First-principles data

Sc at the Σ17 (410)[001] symmetric tilt grain boundary in fcc Cu, substituting for Cu, 1.26 solute atoms per nm² by r²SCAN -> minimum Sc-Cu distance 2.71 Å, Bader charge on the scandium solute 1.63 e, increase in normal expansion over the pure, solute-free grain boundary 0.07 Å